Calculated properties

formula & space group & case & method & density of states within about 0.4 eV of the Fermi level [states/eV per atom] \\
\hline
orthorhombic IrB & #63 & manganese-on-iridium substitution ($\mathrm{Mn_{Ir}}$), 1 in every 16 substituted & BEEF-vdW & 0.174 \\